Compound, Symmetry, Method, High-frequency relative permittivity, Lowest zone-center optical phonon frequency [1/cm], max. Gamma-point phonon frequency (incl. LO/TO splitting) [1/cm], Average frequency of the IR-active modes [1/cm]
NaNbO3 (sodium niobate), "R3m, #160", DFT-r2SCAN, 4.74, 92, 882, 118